Computed values

1. tetragonal Hf$_2$Zr$_2$MnFe$_3$ (space group No. 123), superlattice with a 4 + 4 repeat: HISS (remark: doubtful: the cell isn't fully relaxed) mean atomic volume 18.6 Å³/atom